Computed values

ordered Sc0.5Al0.5N in R-3m / r²SCAN+rVV10 / reciprocal of the direction-averaged inverse hole effective mass: 0.488 m₀
WRuO4 in P-421m, biaxially strained by +1% in the (001) plane / GGA-PBEsol / strain-induced change in total energy: 2.913 meV/atom / ⟨σ∥⟩ (tension positive): 4.334 GPa